Calculated properties

hydroxylated (001) surface of anatase TiO2 with 4.7 terminal OH groups per nm², surface Ti atom (bonded to 5 O, and to Cl of the adsorbate; 1.6 Å below the adsorbate-free surface's top heavy atom; one of 2 alike) beside intact adsorbed TiCl4, areal coverage of 0.78 per square nanometer
functional: PBEsol ΔSCF on r²SCAN+rVV10 geometries
remark: its lab check passed, but had no case like this; the real surface's full reconstruction is left out; its calibration, in a metal, may not carry over; a bond of the surface opens; less sure for a transition metal in a compound
EB(Ti 2p3/2) (adsorbate-free surface E_vac = 0, calibrated to one experimental line): 462.89 eV

pristine C54 TiSi2(001), surface Ti atom (bonded to 8 Si, and to N of the adsorbate; 0.2 Å above the adsorbate-free surface's top heavy atom) beside intact adsorbed Zr(NMe2)4, areal coverage of 0.64 per square nanometer
functional: PBEsol ΔSCF on r²SCAN+rVV10 geometries
remark: its lab check passed, but had no case like this; the thin slab distorts; the surface is metastable, as it has a lower form; its calibration, in a metal, may not carry over; a bond of the surface opens
Ti 2p3/2 core-level binding energy relative to EF (calibrated against one experimental peak): 454.00 eV